When interstitial O in amorphous In-Ga-Zn oxide (In:Ga:Zn = 1:4:1) (at a site where it rests at charge 0 as a peroxide ion, with O bonded to Ga at 1.91 Å, Zn at 1.94 Å, and O bonded to Ga at 1.86 Å, In at 2.26 Å, Fermi level at the conduction band minimum, against ½O2) is calculated with DD-PBE0 (remark: a learned potential made the glass; not checked against measurements, and a related check on crystals missed; a single hole may be bound too weakly; one site in one model), the charged-state formation energy (q = -1) is -0.18 eV.

We ran RPBE//rev-vdW-DF2 on CHCCHCHC adsorbed on an aluminum-terminated γ-TiAl(110) slab (remark: the same calculation in rev-vdW-DF2 missed its lab check) and found that its E_form using CH₄ gas and H₂ gas as references is 6.93 eV.

We ran DD-PBE0 on amorphous indium gallium zinc oxide (In:Ga:Zn = 2:1:1 in atomic ratio) with interstitial oxygen (site relaxing to a peroxide at q = 0, d(O–Ga) = 2.01 Å and d(O–In) = 2.18 Å on the first O, d(O–In) = 2.20, 2.21, 2.60 Å on the second, E_F = E_CBM, μ_O = ½E(O₂)) (remark: a learned potential made the glass; not checked against measurements, and a related check on crystals missed; a single hole may be bound too weakly; one site in one model) and found that its charged-state formation energy (q = -1) is 0.20 eV.

We ran RPBE//rev-vdW-DF2 on the cyclo[CH(O)CHCHCHCH] surface species on ruthenium (0001) (remark: the same calculation in rev-vdW-DF2 missed its lab check) and found that its E_f [H₂O(g)/CH₄(g)/H₂(g) reference] is 6.70 eV.

When CH₃CCHC adsorbed on Al-terminated theta-CuAl₂(001) is calculated with RPBE//rev-vdW-DF2 (remark: the same calculation in rev-vdW-DF2 missed its lab check; the surface itself rearranges), the E_form using CH₄ gas and H₂ gas as references is 5.11 eV.

When amorphous indium gallium zinc oxide (In:Ga:Zn = 10:1:1 in atomic ratio) with interstitial fluorine (at a site where it rests at charge -1 as a fluoride ion, with F bonded to In at 2.24 Å, Zn at 2.42 Å, In at 2.50 Å, In at 2.64 Å, Fermi level at the conduction band minimum, against ½F2) is calculated with HSE06 (relaxed in HSE06) (remark: a learned potential made the glass; not checked against measurements; one site in one model), the charged-state formation energy (q = -1) is -3.17 eV.

When oxygen interstitial in melt-quenched amorphous InGaZnO₄ (270 K/ps) (at a site where it rests at charge 0 as a peroxide ion, with O bonded to Ga at 2.05 Å, and O bonded to Zn at 1.98 Å, In at 2.28 Å, In at 2.29 Å, Fermi level at the conduction band minimum, against ½O2) is calculated with DFT-HSE06 (remark: a learned potential made the glass; not checked against measurements, and a related check on crystals missed; a single hole may be bound too weakly; one site in one model; includes a lasting rearrangement of the glass; a lower form of another sort isn't counted), the charged-state formation energy (q = -1) is 0.49 eV.

When F interstitial in an amorphous In-Zn mixed oxide (In:Zn = 1:3 by moles of metal) (site where it relaxes to a fluoride ion in charge state -1, F coordinated to two Zn atoms at 2.06 and 2.10 Å, E_F at the CBM, relative to ½F₂) is calculated with DFT-r2SCAN (remark: a learned potential made the glass; not checked against measurements; one site in one model), the charged-state formation energy (q = -1) is -2.52 eV.

We ran optB88-vdW//rev-vdW-DF2 on CHCC on Cu(111) (remark: the same calculation in rev-vdW-DF2 missed its lab check) and found that its E_form using CH₄ gas and H₂ gas as references is 6.00 eV.

When CH adsorbed on the Ir(111) surface precovered with 5.8 × 10^14 O atoms/cm² (periodic surface cell of 1.03 square nanometres) is calculated with rev-vdW-DF2 (remark: this method missed its lab check on clean surfaces), the E_form using CH₄ gas and H₂ gas as references is 0.87 eV and the shift in adsorption energy vs. the clean surface (positive if weaker) is 0.46 eV.

We ran rev-vdW-DF2 on SiIN(C(CH₃)(NCH(CH₃)₂))(CH(CH₃)₂)/CoSi(100) (Co/Si-terminated) (remark: this method missed its lab check) and found that its formation energy, gas references CH₄, NH₃, SiH₄, HI and H₂ is 3.12 eV.

We ran HSE06 (relaxed in HSE06) on F on O's site in amorphous In-Zn oxide (In:Zn = 1:1) (at an O site originally bonded to Zn at 1.96 Å, In at 2.09 Å, In at 2.14 Å, Zn at 2.22 Å, Fermi level at the conduction band minimum, against ½F2 and ½O2) (remark: a learned potential made the glass; not checked against measurements; one site in one model) and found that its charged-state formation energy (q = +1) is -1.55 eV.

We ran RPBE//rev-vdW-DF2 on TiHNF adsorbed on the N/Ti termination of TiN(100) (remark: the same calculation in rev-vdW-DF2 missed its lab check) and found that its formation energy referenced to solid Ti and gas-phase HF, NH₃ and H₂ is -1.75 eV.

We ran r²SCAN+rVV10//rev-vdW-DF2 on Si(CH₃)₃ on Ni(111) (remark: the same calculation in rev-vdW-DF2 missed its lab check) and found that its E_f [CH₄(g)/SiH₄(g)/H₂(g) reference] is -0.26 eV.

We ran r²SCAN+rVV10//rev-vdW-DF2 on CH₂CCHCCH₂ adsorbed on the Ni/Si termination of NiSi(111) (remark: the same calculation in rev-vdW-DF2 missed its lab check) and found that its E_form using CH₄ gas and H₂ gas as references is 4.96 eV.

We ran RPBE//rev-vdW-DF2 on CH₃CC on Mo(111) (remark: the same calculation in rev-vdW-DF2 missed its lab check) and found that its E_form using CH₄ gas and H₂ gas as references is 3.02 eV.

We ran optB88-vdW//rev-vdW-DF2 on Mo(HBr)(NH) on β-Mo₂N(001) with both Mo and N atoms in the terminating layer (remark: the same calculation in rev-vdW-DF2 missed its lab check) and found that its formation energy referenced to solid Mo and gas-phase HBr, NH₃ and H₂ is 0.21 eV.

When Ta(N(CH3)2)4N adsorbed on N-terminated ε-TaN(10-11) is calculated with optB88-vdW//rev-vdW-DF2 (remark: the same calculation in rev-vdW-DF2 missed its lab check; some starts fell apart, so it may be short-lived), the formation energy referenced to solid Ta and gas-phase CH₄, NH₃ and H₂ is 1.48 eV.

We ran DD-PBE0 on amorphous indium gallium zinc oxide (In:Ga:Zn = 1:3:2 in atomic ratio) with interstitial chlorine (averaged over sites, E_F = CBM, ½Cl₂ reference) (remark: a learned potential made the glass; not checked against measurements) and found that its charged-state formation energy (q = -1) is -1.45 eV.

We ran DFT-r2SCAN on the N_O defect in a-In-Ga-Zn-O with a cation ratio of In:Ga:Zn = 5:1:3 (Fermi level at E_c, reference states 1/2 N₂ and 1/2 O₂, first shell of the O site before defect formation: Zn 1.99 Å, In 2.08 Å, Zn 2.12 Å, In 2.19 Å) (remark: a learned potential made the glass; not checked against measurements, and a related check on crystals missed; a single hole may be bound too weakly; one site in one model; may include the glass's own relaxation) and found that its charged-state formation energy (q = 0) is 4.42 eV.

We ran rev-vdW-DF2 on Pt(CH3)2 adsorbed on Pt(111) (remark: this method missed its lab check) and found that its formation energy w.r.t. Pt(s) + CH₄(g) + H₂(g) is 1.35 eV.

When CHCHCHCHC on Rh(111) is calculated with rev-vdW-DF2 (remark: this method missed its lab check), the E_form using CH₄ gas and H₂ gas as references is 4.23 eV.

When CHCHO on Co(0001) is calculated with optB88-vdW//rev-vdW-DF2 (remark: the same calculation in rev-vdW-DF2 missed its lab check), the E_f [CH₄(g)/H₂O(g)/H₂(g) reference] is 2.26 eV.

When STHs (O-O peroxide defect, q = +2) in a-In-Zn-O (In/Zn = 1/5) (on atoms within a few Å of an O site at the top of the valence band, originally bonded to Zn at 1.90 Å, Zn at 1.98 Å, Zn at 1.98 Å, Zn at 2.18 Å, Zn at 2.29 Å, Fermi level at the conduction band minimum, against the perfect film) is calculated with HSE06 (relaxed in HSE06) (remark: a learned potential made the glass; not checked against measurements, and a related check on crystals missed; one site in one model), the charged-state formation energy (q = +2) is 2.73 eV.